formula	symmetry	system	functional	remark	result
B2PAs	I-42d	+0.8% (100) biaxial strain	GFN1-xTB (tight binding)	-	volume 13 Å^3/atom
WHfNbO6	P1	with the lattice vectors of WHfTiO6	PBEsol	without LO-TO splitting	highest optical phonon frequency at Γ 927 cm-1
Al5P4As	Imm2	-	LDA	-	computed minimum direct band gap 1.274 eV
TiVB4	Immm	-	PBEsol	-	E_f -1.0 eV per atom
PdAgC2	P6_3/mmc	-	HSE06	-	E_f 1.9 eV per atom
ZrCrAu8	P4/m	with the lattice vectors of ZrTiAu8	LDA	-	magnetization M 0.3 μB/atom
Lu3ZrO	Pm-3m	-	AM05	-	DOS within ~0.2 eV of E_F 1.287 states/eV per atom
Ir2AgAuSn8	I4/mmm	-	PET-OMat-S (machine-learned potential)	-	bulk modulus B 73 GPa
Zr4In2BN	P-3m1	-	r²SCAN	-	E_f -0.9 eV per atom
ordered Na0.5Li1.5BeTeS	Cm	-	HISS	-	ω_max(Γ) of the simulation cell 608.5 cm-1
NaAlPo2	I4/mcm	-	PET-MAD-S 1.6 (machine-learned potential)	-	stiffness matrix element C44 11.14 GPa; Poisson's ratio (Hill) 0.334
AlB2-type ScB2	P6/mmm	+3% uniaxial strain along [0001]	SevenNet-0 (machine-learned potential)	-	strain energy 4.500 meV/atom; uniaxial normal stress (compression negative) 4.803 GPa
SnTe	Pnma	-3% equibiaxial strain in (100), other strain components zero	r2SCAN+rVV10	-	DOS within ~0.2 eV of E_F 0.055 states/eV per atom; strain energy 14.47 meV/atom; mean in-plane stress σ_∥ (positive = tensile) -2.461 GPa
RbLi2As	R-3m	-	HSE06	-	CBM effective mass 0.22 m_e
Mg10GdY	C2/m	-	PBEsol	-	DOS within ~0.4 eV of E_F 0.839 states/eV per atom; spin polarisation in the vicinity of the Fermi level -26.06 %; ω_max(Γ) of the simulation cell 245.4 cm-1; maximum local spin moment 7.315 Bohr magnetons; E_mix (ref. Mg5Y and Mg5Gd, both Cmmm) -2.278 meV/atom
LiCuGa2Se4	I-42m	-	HSE06	-	lowest optical phonon frequency at Γ (imaginary shown as negative) 72.17 cm-1